Simulation summary

When trigonal PbGe8Si3 [P3m1] is calculated with r²SCAN (remark: without LO-TO splitting), the highest zone-center phonon frequency is 390 cm-1.
We ran PBEsol on tetragonal Ag3PdLa4 [P4/mmm] and found that its formation energy is -0.3 eV/atom.
We ran MACE-MPA-0 (machine-learned potential) on monoclinic Ni2CuCo [P2/m] and found that its bulk modulus is 187 GPa.
We ran HSE03 on monoclinic AlAgMgTe3 [Cm] and found that its transverse speed of sound in a polycrystal is 1.793 km/s and its elastic Debye temperature is 188.8 K.